crystal	symmetry	system	functional	remark	result
triclinic AlInGa6P4As4	P1, No. 1	-	PET-MAD-S 1.6+D3(BJ) (machine-learned potential)	-	bulk modulus B 72 GPa
orthorhombic Pb3SiGe2Sn2	Fmm2, No. 42	-	PW91	doubtful: it includes the strain energy of another functional's geometry	energy of mixing ΔE_mix (reference states: Si2GeSn and Pb2GeSn, both in space group Pmm2) 45.63 meV/atom
monoclinic W5Mo2	C2/m, No. 12	(110) facet, film 8.6 angstroms in thickness	DFT-PBEsol	-	electronic density of states near the Fermi level (within about 0.2 eV) 0.843 states/eV per atom
GaBP2	P3m1	-	DFT-PBEsol	-	volume 15.6 Å3/atom
triclinic Se2S7	P1, No. 1	-	PBE+D3(BJ)	-	volume 23.4 Å3/atom
hexagonal Ti2SiGe	P-6m2, No. 187	-	TPSS	-	electronic density of states near the Fermi level (within about 0.4 eV) 0.546 states/eV per atom
monoclinic TiMo2S4	C2/m, No. 12	(010) facet, film 6.3 angstroms in thickness	DFT-PBEsol	-	calculated band gap 0.00 eV
Bi4TeS5	-	sheet	DFT-PBEsol	-	heat of formation -0.30 eV/atom
rhombohedral NiO8ICl	R3, No. 146	-	DFT (r2SCAN)	doubtful: it includes the strain energy of another functional's geometry	heat of formation -0.18 eV/atom
rhombohedral Lu4Al3GaO12	R3, No. 146	-	PBE+D3(BJ)	doubtful: it includes the strain energy of another functional's geometry	energy of mixing ΔE_mix (reference states: LuAlO3 and LuGaO3, both in space group R32) -0.304 meV/atom
cubic IrPd3	Pm-3m, No. 221	-	DFT-PBE	-	volume 15.0 Å3/atom
SrHfRu4Si4	C2/m	-	PET-MAD-S 1.6 (machine-learned potential)	-	Hill-averaged shear modulus G_H 72.13 GPa; Hill Young's modulus E_H 186.6 GPa
monoclinic TiSn2S4Se2	Cm, No. 8	sheet, number of layers: 1	DFT (LDA)	-	cleavage energy E_cl 0.23 J/m2
HfZrSe2Te2	-	sheet	WC	doubtful	workfunction 4.88 eV
Ga4Se3S	-	sheet	DFT (r2SCAN)	doubtful	electron affinity χ 3.69 eV
hexagonal-diamond germanium	P6_3/mmc, No. 194	(11-20) facet, 8.0-Å-thick slab passivated with hydrogen	hybrid DFT (HSE06)	-	calculated minimum direct band gap 2.371 eV